Calculations on a surface Zr atom (bonded to 6 O, and to N of the adsorbate; 0.8 Å below the adsorbate-free surface's top heavy atom) beside intact adsorbed SiMe3(NHSiMe3) on bare monoclinic ZrO2(-111) (coverage 0.75 per nm²) with HSE06 ΔSCF on r²SCAN+rVV10 geometries (remark: its lab check passed, but had no case like this; at best metastable, as a reacted form is lower; less sure for a transition metal in a compound) yield a core-level Zr 3d5/2 binding-energy shift (relative to the substrate's own line) of -0.08 eV.